DFT results

| Crystal | Space group | Case | Theory | Remark | Result |
|---|---|---|---|---|---|
| monoclinic Sc$_{3}$Ge$_{2}$SbTe$_{8}$ | Cm, no. 8 | - | r²SCAN+rVV10 | - | magnetic moment per atom 0.00 Bohr magnetons per atom |
| hexagonal Re$_{6}$OsIr intermetallic | P-6m2, no. 187 | wavelength: 633, thickness: 10 | r2SCAN | - | b* value -3; C* (CIE L*C*h) 3; flat-surface solar absorptance 38 %; visible light transmission (VLT) at 10 nm film thickness 21 %; hyperbolic bandwidth 0.00 eV; polarization contrast in reflectance at 633 nm 9 points |
| rhombohedral magnesium indium tin oxide MgIn$_{2}$SnO$_{6}$ | R3, no. 146 | - | HSE06 | - | calculated energy gap 3.49 eV |
| orthorhombic barium calcium cadmium antimonide BaCaCdSb$_{2}$ | Cmc2$_{1}$, no. 36 | - | r²SCAN+rVV10 | - | crystallographic density D$_{x}$ 5.23 g/cc; cohesive energy per atom 3.25 eV atom⁻¹ |
| tetragonal LiMg$_{2}$Ga$_{4}$ intermetallic | I4/mmm, no. 139 | (110) surface | r2SCAN | - | surface energy σ 0.63 J/m^2 |
| LaGaTeO6 | P312 | (20-21) surface | r2SCAN | may be polar | surface energy σ 1.28 J/m^2 |
| hexagonal pentatitanium trisilicide | - | spin-orbit: if heavy | anisotropic Eliashberg theory in r²SCAN | - | anisotropic Eliashberg Tc with the r2SCAN functional (incl. SOC correction, if any) 0.0 K |
| rhombohedral Fe$_{3}$Co$_{2}$Ir$_{3}$ intermetallic | R-3m, no. 166 | (41-50) surface | r2SCAN | - | surface energy σ 2.59 J/m^2 |
| monoclinic aluminum orthoborate | C2/m, no. 12 | temperature: 300 | r2SCAN | - | largest principal value of the r2SCAN BTE lattice thermal conductivity tensor at 300 K 57.03 W/mK; lattice contribution to the thermal conductivity at 300 K (directional average, single isotope per element, r2SCAN + BTE) 45.65 W/mK; proportion of heat-carrying phonon scattering due to four-phonon interactions in an r2SCAN BTE calculation at 300 K 3.7 %; phonon MFP at 50% of cumulative κ$_{L}$ at 300 K from the Boltzmann transport equation with r2SCAN 67.6 nm; r2SCAN phonon thermal conductivity in the a direction at 300 K from Boltzmann transport theory 24.18 W/mK; lattice thermal conductivity along the b axis at 300 K (BTE, r2SCAN) 57.03 W/mK |
| rhombohedral platinum hafnium sulfide Pt$_{4}$Hf$_{3}$S$_{14}$ | R-3, no. 148 | - | r²SCAN+rVV10 | - | compression modulus 43 GPa |
| Pb8Cu2O9 | P1 | - | r²SCAN+U | - | crystallographic density D$_{x}$ 8.08 g/cc; decomposition energy (negative if stable) 80 meV atom⁻¹ |
| LaAsO4 | P6222 | - | r²SCAN0 | - | calculated direct gap E$_{g}$^dir 7.57 eV; crystallographic density D$_{x}$ 4.40 g/cc; decomposition energy (negative if stable) 47 meV atom⁻¹ |
| trigonal molybdenum rhenium boride MoRe$_{3}$B$_{4}$ | P3m1, no. 156 | - | r2SCAN | - | reflectance at a wavelength of 58.4 nm from time-dependent density functional theory 48.2 %; reflectance at a wavelength of 30.4 nm from time-dependent density functional theory 0.54 %; TD-DFT optical penetration depth δ$_{p}$ at λ = 58.4 nm 5.0 nm; TD-DFT optical penetration depth δ$_{p}$ at λ = 30.4 nm 23.9 nm |
| cubic magnesium sulfide MgS$_{2}$ | Pa-3, no. 205 | - | r²SCANh | - | average volume per atom 18.9 Å3/atom |
| orthorhombic Bi$_{4}$Sb$_{2}$O$_{9}$ | Aem2, no. 39 | - | HSE06 | - | calculated energy gap 2.40 eV |
| cubic Zr$_{6}$AuIn intermetallic | F4$_{1}$32, no. 210 | spin-orbit: if heavy | Eliashberg theory (on r²SCAN's linear response, with PBEsol's spin-orbit correction) | - | isotropic Eliashberg T$_{c}$ 0.3 K; anisotropic Eliashberg Tc with the r2SCAN functional (incl. SOC correction, if any) 0.3 K; electron-phonon coupling constant λ 0.41; logarithmic moment ω$_{log}$ of the Eliashberg spectral function at the r2SCAN level, after any spin-orbit correction 14.4 meV; Sommerfeld coefficient γ (r2SCAN, SOC-corrected where applicable) 20.82 mJ/(mol K²); clean-limit London penetration depth (r2SCAN, with any spin-orbit correction) 85 nm |
| trigonal Ni$_{3}$BeZn$_{2}$ intermetallic | P-3m1, no. 164 | - | r2SCAN | - | average volume per atom 10.8 Å3/atom |
| defect chalcopyrite cadmium gallium telluride | I-4, no. 82 | - | a fit to the RPA's screening (on r²SCAN's bands) | - | screening wavenumber 1.15 Å⁻¹ |
| tetragonal vanadium(IV) oxide sulfate | P4, no. 75 | - | r²SCAN+U | - | calculated energy gap 2.09 eV |
| monoclinic thallium tin sulfide Tl$_{2}$Sn$_{2}$S$_{3}$ | C2/c, no. 15 | (20-1) surface | r²SCAN+rVV10 | - | surface energy σ 0.31 J/m^2 |
| monoclinic Cu$_{2}$GeO$_{3}$ | C2/m, no. 12 | temperature: 300 | r2SCAN | - | largest principal value of the r2SCAN BTE lattice thermal conductivity tensor at 300 K 16.14 W/mK; lattice contribution to the thermal conductivity at 300 K (directional average, single isotope per element, r2SCAN + BTE) 11.35 W/mK; proportion of heat-carrying phonon scattering due to four-phonon interactions in an r2SCAN BTE calculation at 300 K 14.1 %; phonon MFP at 50% of cumulative κ$_{L}$ at 300 K from the Boltzmann transport equation with r2SCAN 63.3 nm; r2SCAN phonon thermal conductivity in the a direction at 300 K from Boltzmann transport theory 11.30 W/mK; lattice thermal conductivity along the b axis at 300 K (BTE, r2SCAN) 16.04 W/mK |
| monoclinic BaTeF$_{6}$ | Cm, no. 8 | - | r2SCAN | - | shear modulus 16 GPa; Young's modulus E 42 GPa |
| orthorhombic zirconium cobalt germanide ZrCoGe | Pnma, no. 62 | - | r2SCAN | - | formation enthalpy -0.69 eV atom⁻¹ |
| cubic TaNbMo$_{2}$ intermetallic | Fm-3m, no. 225 | spin-orbit: if heavy | the Boltzmann equation for a metal (r²SCAN, scaled by Ziman's formula, with PBEsol's spin-orbit correction) | - | phonon-limited resistivity at 77 K from the Ziman formula (r2SCAN, including any spin-orbit correction) 0.58 uOhm cm |
| Tl2Ba2Bi2Mg11F34 | P-1 | temperature: 300 | r2SCAN | - | c-axis κ$_{lat}$ at 300 K from first-principles Boltzmann transport (r²SCAN) 1.31 W/mK |
| KYMg2S4 | R-3m | - | HSE06 | - | formation enthalpy -1.80 eV atom⁻¹ |
| rhombohedral manganese aluminum carbide Mn$_{2}$Al$_{8}$C$_{5}$ | R-3m, no. 166 | (01-12) surface | r2SCAN | - | surface energy σ 1.42 J/m^2 |
| Ag3Cd3Ga11Te20 | R3 | - | HSE06 | - | calculated energy gap 1.77 eV |
| tetragonal sodium strontium sulfide NaSrS | P4/nmm, no. 129 | - | r2SCAN | - | crystallographic density D$_{x}$ 2.49 g/cc; decomposition energy (negative if stable) 111 meV atom⁻¹; cohesive energy per atom 3.47 eV atom⁻¹; density of states at the Fermi level 0.21 per eV per atom |
| orthorhombic RuAsP | Pmn2$_{1}$, no. 31 | temperature: 300 | r2SCAN | - | largest principal value of the r2SCAN BTE lattice thermal conductivity tensor at 300 K 33.46 W/mK; lattice contribution to the thermal conductivity at 300 K (directional average, single isotope per element, r2SCAN + BTE) 34.21 W/mK; proportion of heat-carrying phonon scattering due to four-phonon interactions in an r2SCAN BTE calculation at 300 K 2.0 %; phonon MFP at 50% of cumulative κ$_{L}$ at 300 K from the Boltzmann transport equation with r2SCAN 80.1 nm; r2SCAN phonon thermal conductivity in the a direction at 300 K from Boltzmann transport theory 33.46 W/mK; lattice thermal conductivity along the b axis at 300 K (BTE, r2SCAN) 30.84 W/mK |
| tetragonal LiWOF$_{4}$ | P4/n, no. 85 | - | r²SCAN+U | - | formation enthalpy -2.81 eV atom⁻¹ |
| orthorhombic Hf$_{3}$O$_{3}$N$_{2}$ | Cmcm, no. 63 | - | HSE06 | - | calculated direct gap E$_{g}$^dir 4.73 eV |